| Compound | Case | Theory | Remark | Result |
|---|---|---|---|---|
| O transfer to the surface (MoO2Cl2* → MoOCl2* + O*) on the Si-terminated Mo3Si(110) slab with a preadsorbed Cl layer of 7.4 atoms nm⁻² | 1.35 nm² cell | optB88-vdW//rev-vdW-DF2 | the same calculation in rev-vdW-DF2 missed its lab check on clean surfaces' barriers; the layer rearranges into a higher form than its reference, and a lower one may exist; any barrier to entering the layer is left out | E_TS relative to the gas-phase reactant -0.55 eV |
| the reaction Rh(acac)(cod)* → Rh(acac)* + cod* on Rh(111) precovered with 0.6 acac per nm² | 1.57 nm² cell, acac: acetylacetonate, cod: 1,5-cyclooctadiene | RPBE//rev-vdW-DF2 | DFT didn't follow the whole path | E_TS relative to the gas-phase reactant 2.48 eV |
| HCOOH* decomposition to COOH* + H* over Ir(111) in the presence of coadsorbed ethylcyclopentadienyl (EtCp) at 1.2 nm⁻² | 1.61 nm² cell | optB88-vdW//rev-vdW-DF2 | the same calculation in rev-vdW-DF2 missed its lab check on clean surfaces' barriers; any barrier to entering the layer is left out | E_TS relative to the gas-phase reactant -0.05 eV |
| SiH4* → SiH3* + H* over Si-terminated CoSi2(111) in the presence of 3.4 acetylacetonate (acac) per nm² | 1.49 nm² cell, acac: acetylacetonate | optB88-vdW//rev-vdW-DF2 | the same calculation in rev-vdW-DF2 missed its lab check on clean surfaces' barriers; the layer has a lower arrangement that the search missed; the surface itself rearranges; counts from the reactant's rearranged layer; the top may be too high, as its layer is in a higher form than the reactant's | E_TS relative to the gas-phase reactant 0.98 eV |
| reaction Mo((CH3)3CN)2(N(CH3)2)2* → Mo((CH3)3CN)2(N(CH3)2)* + N(CH3)2* on Mo(321) precovered with 16.2 B per nm² | 1.67 nm² cell | optB88-vdW//rev-vdW-DF2 | the same calculation in rev-vdW-DF2 missed its lab check on clean surfaces' barriers | E_TS relative to the gas-phase reactant -4.02 eV; transition-state energy relative to that on the clean surface, both referenced to the gas phase 0.36 eV |
| cleavage of adsorbed Si2H6 into 2 surface-bound SiH3 fragments on the (0001) surface of ruthenium already carrying 2.5 acetylacetonate groups per square nanometer | 1.59 nm² cell, acac: acetylacetonate | RPBE//rev-vdW-DF2 | any barrier to entering the layer is left out; the top lies below the separated reactants or products | E_TS relative to the gas-phase reactant -2.80 eV |
| the reaction Si3H8* → SiH3SiHSiH3* + H* on Si-terminated tetragonal MoSi2(112) precovered with 6.5 Br per nm² | 1.24 nm² cell | r2SCAN+rVV10//rev-vdW-DF2 | the same calculation in rev-vdW-DF2 missed its lab check on clean surfaces' barriers; the layer has a lower arrangement that the search missed; the surface itself rearranges; the layer rearranges into a higher form than its reference, and a lower one may exist | E_TS relative to the gas-phase reactant 0.74 eV; transition-state energy relative to that on the clean surface, both referenced to the gas phase 0.94 eV |
| reaction Al(CH3)3* → Al(CH3)2* + CH3* on Al-terminated RuAl(100) precovered with 3.1 (Cp) per nm² | 1.61 nm² cell | RPBE//rev-vdW-DF2 | the barrier may be far too high, as the path may not begin at the reactant's lowest pose | E_TS relative to the gas-phase reactant 2.80 eV |
| reaction NiCp(NO)* → Ni(Cp)* + NO* on Ni-terminated δ-Ni2Si(100) (axes b < a < c) precovered with 3.8 Cl per nm² | 1.05 nm² cell | RPBE//rev-vdW-DF2 | the layer rearranges into a higher form than its reference, and a lower one may exist | E_TS relative to the gas-phase reactant -0.05 eV; transition-state energy relative to that on the clean surface, both referenced to the gas phase 0.84 eV |
| the reaction Co(CH2CHCH2)(CO)3* → Co(CH2CHCH)(CO)3* + H* on Co/Si-terminated CoSi(100) precovered with 20.5 Co per nm² | 1.56 nm² cell | r2SCAN+rVV10//rev-vdW-DF2 | the same calculation in rev-vdW-DF2 missed its lab check on clean surfaces' barriers; the energy of spin polarization is rev-vdW-DF2's; DFT didn't follow the whole path; the slab's lower magnetic state isn't used | E_TS relative to the gas-phase reactant -4.25 eV |
| reaction Ni(CH2CHCH2)(Cp)* → Ni(CH2CHCH2)* + (Cp)* on Ni/Si-terminated NiSi(111) precovered with 5.2 Cl per nm² | 1.16 nm² cell | RPBE//rev-vdW-DF2 | the saddle has no imaginary mode on a rigid slab; the layer rearranges into a higher form than its reference, and a lower one may exist; the search may have missed a lower arrangement of the layer; DFT didn't follow the whole path | E_TS relative to the gas-phase reactant 2.15 eV |
| Al(C2H5)3(a) → Al(C2H5)2(a) + C2H5(a) on Al-terminated Al3Ti(110) with 2.9 adsorbed CH3CH(CH3)O per nm² | 1.4 nm² cell | optB88-vdW//rev-vdW-DF2 | the same calculation in rev-vdW-DF2 missed its lab check on clean surfaces' barriers; the layer rearranges into a lower form than its reference; any barrier to entering the layer is left out | E_TS relative to the gas-phase reactant -0.89 eV |
| the reaction SiCl4* → SiCl3* + Cl* on Si-terminated TaSi2(10-12) precovered with 15.7 F per nm² | 1.53 nm² cell | rev-vdW-DF2 | this method missed its lab check on clean surfaces' barriers; the layer has a lower arrangement that the search missed; the barrier may be far too high, as the path may not begin at the reactant's lowest pose; the surface itself rearranges; counts from the reactant's rearranged layer; the top may be too high, as its layer is in a higher form than the reactant's; the search may have missed a lower arrangement of the layer; may include a further rebuilding of the surface | E_TS relative to the gas-phase reactant 1.76 eV |
| the reaction Al(EtCp)I2* → AlI2* + (EtCp)* on Al-terminated Ni2Al3(10-11) | - | optB88-vdW//rev-vdW-DF2 | the same calculation in rev-vdW-DF2 missed its lab check | E_TS relative to the gas-phase reactant -2.41 eV |
| WO2Cl2(ads) → WOCl2(ads) + O(ads) on tetragonal WSi2(112) (Si termination, O precoverage 12.1 nm⁻²) | 1.24 nm² cell | optB88-vdW//rev-vdW-DF2 | the same calculation in rev-vdW-DF2 missed its lab check on clean surfaces' barriers; the barrier may be far too high, as the path may not begin at the reactant's lowest pose; the surface itself rearranges; the layer rearranges into a higher form than its reference, and a lower one may exist; may include a further rebuilding of the surface; only an estimate, as no saddle converged | E_TS relative to the gas-phase reactant -0.98 eV; transition-state energy relative to that on the clean surface, both referenced to the gas phase 0.96 eV |
| step cyclo[C(CH3)(SiCl3)CHCHCHCH]* → cyclo[C(CH3)(SiCl2)CHCHCHCH]* + Cl* on silicon-terminated HfSi(210) (axes b < c < a) | - | RPBE//rev-vdW-DF2 | - | E_TS relative to the gas-phase reactant 1.47 eV |
| reaction Al(C2H5)3* → Al(C2H5)2* + C2H5* on Al-terminated γ-TiAl(110) precovered with 8.8 CH3 per nm² | 1.37 nm² cell | r2SCAN+rVV10//rev-vdW-DF2 | the same calculation in rev-vdW-DF2 missed its lab check on clean surfaces' barriers; the layer has a lower arrangement that the search missed; the surface itself rearranges; the search may have missed a lower arrangement of the layer; may include a further rebuilding of the surface; the layer is metastable; the slab's lower magnetic state isn't used | E_TS relative to the gas-phase reactant 0.26 eV |
| Si3H8* → SiH3SiHSiH3* + H* step on IrSi(011) with Si termination, axes b < a < c, and 5.1 F per nm² preadsorbed | 1.57 nm² cell | rev-vdW-DF2 | this method missed its lab check on clean surfaces' barriers; any barrier to entering the layer is left out; the saddle is mainly another motion than the bond's breaking | E_TS relative to the gas-phase reactant -0.88 eV |
| the reaction Si2Cl6* → 2 SiCl3* on Si-terminated NbSi2(10-12) precovered with 3.3 N(CH3)2 per nm² | 1.53 nm² cell | rev-vdW-DF2 | this method missed its lab check on clean surfaces' barriers; the surface itself rearranges; the layer rearranges into a higher form than its reference, and a lower one may exist; the search may have missed a lower arrangement of the layer; a lower path, on which other bonds change too, may exist; only an estimate, as no saddle converged | E_TS relative to the gas-phase reactant 1.30 eV |
| reaction AlH3(N(CH3)3)* → AlH3* + N(CH3)3* on Al-terminated Al3Ta(110) precovered with 7.2 Br per nm² | 1.4 nm² cell | optB88-vdW//rev-vdW-DF2 | the same calculation in rev-vdW-DF2 missed its lab check on clean surfaces' barriers; the layer has a lower arrangement that the search missed; the surface itself rearranges; may include a further rebuilding of the surface; the saddle is mainly another motion than the bond's breaking | E_TS relative to the gas-phase reactant -0.41 eV |
| SiH2Cl2* → SiHCl2* + H* on the Si-terminated NiSi2(111) surface with 5.2 CH2CHCH2/nm² preadsorbed | 1.15 nm² cell | optB88-vdW//rev-vdW-DF2 | the same calculation in rev-vdW-DF2 missed its lab check on clean surfaces' barriers; the layer has a lower arrangement that the search missed; the barrier may be too high, as the path starts above the reactants' lowest state; the surface itself rearranges; the layer rearranges into a higher form than its reference, and a lower one may exist; the search may have missed a lower arrangement of the layer | E_TS relative to the gas-phase reactant 1.43 eV; transition-state energy relative to that on the clean surface, both referenced to the gas phase 1.33 eV |
| the reaction Ti(CH3)2Cp2* → Ti(CH3)2(Cp)* + (Cp)* on Si-terminated C54-TiSi2(111) precovered with 8.8 Si per nm² | 1.82 nm² cell | r2SCAN+rVV10//rev-vdW-DF2 | the same calculation in rev-vdW-DF2 missed its lab check on clean surfaces' barriers; the search may have missed a lower arrangement of the layer | E_TS relative to the gas-phase reactant 0.57 eV |
| scission of surface-bound Co(CH2CHCH2)(CO)3 into surface-bound Co(CH2CHCH2)(CO)2 and CO on Co(0001) | - | RPBE//rev-vdW-DF2 | it probably has a faster way to split; the saddle is mainly another motion than the bond's breaking | E_TS relative to the gas-phase reactant -0.09 eV |